- ScPd14Ag [P4/mmm], neutral Pd vacancy (site 4 of 5), 32-atom cell, from the pure elements: DFT-LDA (remark: doubtful: it includes the strain energy of another functional's geometry) ΔE_f 1.81 eV
- monoclinic ZnCd3SSeTe2 [Pm]: r²SCAN (remark: doubtful: it includes the strain energy of another functional's geometry) energy relative to the composition-weighted average of Cd4SSeTe2 and Zn4SSeTe2 in their Amm2 forms 13.02 meV per atom
- orthorhombic CoInAgCu2 [Cmcm]: PBEsol+SOC net spin moment 0.32 μB/atom
- hexagonal Ca3Ag3As2P [P-62m]: r²SCAN heat of formation -0.89 eV per atom
- rhombohedral LiTl2TiCl6 [R-3], point defect In_Tl, 1/8 substitution: vdW-DF2 density of electronic states g(E) within roughly 0.4 eV on either side of the Fermi level 0.404 states/eV per atom, spin polarization near the Fermi level 99.34 %, net magnetic moment of the simulation cell (spin only) 4 μ_B, max. atomic spin moment m_s 0.956 μ_B
- V2W, (10-10) film, about 11 Å thick ({211} on the underlying cubic axes), with Cr for the outermost V: HSE density of electronic states g(E) within roughly 0.2 eV on either side of the Fermi level 0.781 states/eV per atom
- cubic NbIr3 [Pm-3m], point defect Al_Nb, 1/8 substitution: r²SCAN (remark: doubtful) ΔE_sub 0.67 eV
- Y4SnTe4 [C2/m], (010) surface, 4.3 Å film: PET-MAD-S 1.6 (machine-learned potential) surface energy 0.64 J m-2
- trigonal Fe7Co2(0001) slab [P-3m1], film thickness 21.8 Å: GGA-PBEsol surface energy 3.28 J m-2
- RbNaHg2Br6 [R-3], (11-20) surface, 10.7 Å film: PBEsol+D3 (remark: doubtful: it includes the strain energy of another functional's geometry) surface energy 0.27 J m-2
- tetragonal YHfCu4 [P4/mmm]: BEEF-vdW density of electronic states g(E) within roughly 0.4 eV on either side of the Fermi level 0.440 states/eV per atom
- monoclinic Mg3Y4Ru2 [P2/m], point defect Mg_Ru⁰, cell size N_atoms = 36: r²SCAN mean radial shift ⟨Δr⟩ of the defect's first neighbours (negative if inward) 0.140 angstrom, largest atomic shift in the host crystal 0.360 angstrom